Simulation summary

At the r2SCAN level, Sn dissolved in CMo<sub>2</sub> (#60) (Δμ<sub>i</sub> ≤ 0 and vacancy E<sub>f</sub> ≥ 0 as the only bounds on the rich limits, no limits from other compounds) (remark: this method missed its lab check; this route is in doubt) shows an equilibrium activation energy for diffusion by the Mo vacancy mechanism, relative to its most stable site (Mo-rich limit) of 4.93 eV and an activation energy for Mo-vacancy-mediated diffusion at equilibrium under C-rich conditions, referenced to the most stable site of 4.68 eV.